Calculated properties

Q: What does r2SCAN ΔSCF give for a Zn atom (neighbours O at 1.88, 1.90 and 1.93 Å; nearest metal Zn at 2.84 Å; 2.27 Å from the defect) at an O vacancy (charge +2; the missing O was bonded to 1 Ga and 2 Zn; nearest metals Zn at 2.3 Å, Zn at 2.4 Å, Zn at 2.9 Å, Ga at 3.0 Å and Ga at 3.1 Å) in a-InGaZnO (In:Ga:Zn = 1:3:6) (remark: not checked against measurements; a learned potential made the glass; includes a lasting rearrangement of the glass; without the cell's charged background, about 0.2 eV higher per unit of positive charge)?
A: The Zn 2p core-level shift (CLS) from the mean Zn binding energy in the pristine film is 0.67 eV.